1. ZrPdPtTl in F-43m: OFR2 enthalpy of formation -0.6 eV/atom
2. KZnInCl6 in P312: r²SCAN enthalpy of formation -1.6 eV/atom
3. ordered In0.8Ga0.2P0.8Sb0.2 in Imm2: GAM enthalpy of formation -0.1 eV/atom
4. Al2B2PAs3 in Cm: PET-OMat-S (machine-learned potential) enthalpy of formation -0.1 eV/atom
5. ZrVSnS6 in P3m1: r2SCAN+rVV10 enthalpy of formation -1.1 eV/atom
6. gupeiite (Fe3Si): revTPSS enthalpy of formation -0.4 eV/atom; vs experiment: formation enthalpy = -93.8 kJ/mol (298 K)
7. Pb2ZnF6 in I4/mmm: PBEsol enthalpy of formation -2.3 eV/atom
8. TiRhCoTl in F-43m: r²SCAN enthalpy of formation -0.2 eV/atom
9. Cs2CeBr6 in P-3m1: PET-OMat-S (machine-learned potential) enthalpy of formation -1.9 eV/atom
10. CsMnFeCl6 in P-31c: MACE-MPA-0 (machine-learned potential) (remark: not the ground state) enthalpy of formation -1.3 eV/atom
11. Sc4CSeS2 in Cmme: PET-OMAD-S (machine-learned potential) enthalpy of formation -1.6 eV/atom
12. WSeTe in P63mc: r2SCAN+D3(BJ) enthalpy of formation -0.3 eV/atom